Calculated properties

Crystal & Symmetry & Case & Theory & Remark & (0001) out-of-plane strain [%] \\
\hline
Ga$_7$N$_2$P$_5$ & R3m, No. 160 & biaxially strained by +1.5% in the (0001) plane & PBEsol & - & -0.692 \\
Li$_2$NbO$_6$Ta & R3, No. 146 & biaxially strained by +2% in the (0001) plane & PBEsol & - & -1.137 \\
SSe$_7$SnW$_3$ & P3m1, No. 156 & biaxially strained by -2.4% in the (0001) plane & PBE+D3(BJ) & - & 3.249 \\
Ge$_2$SbTe$_5$Y & P3m1, No. 156 & biaxially strained by +1.5% in the (0001) plane & rev-vdW-DF2 & - & -1.209 \\
CuNbO$_3$ & R$\bar{3}$c, No. 167 & biaxially strained by -2% in the (0001) plane & PBE & doubtful & 2.433 \\
CuSe$_2$Zn & R3m, No. 160 & biaxially strained by +1% in the (0001) plane & r2SCAN & - & -0.858 \\
MoS$_2$Te$_2$Ti & P$\bar{6}$m2, No. 187 & biaxially strained by -0.75% in the (0001) plane & PBE+D3(BJ) & - & 0.441 \\
AlInPSb & R3m, No. 160 & biaxially strained by +1% in the (0001) plane & LDA & - & -0.581 \\